{"compound": "low-density amorphous InGaZnO₄ (5.24 g/cm³)", "system": "O atom (bonded to 1 In and 2 Zn; 2.50 Å from the defect) at interstitial H (charge -1; as H on metal; nearest metals Zn at 1.7 Å, Zn at 1.8 Å, Zn at 2.9 Å, In at 3.0 Å and Ga at 3.6 Å)", "method": "LAK on r2SCAN geometries", "remark": "such values missed their lab check; a learned potential made the glass; usually not the lowest form at this charge; includes a lasting rearrangement of the glass", "¹⁷O quadrupolar coupling constant C_Q [MHz]": 4.50}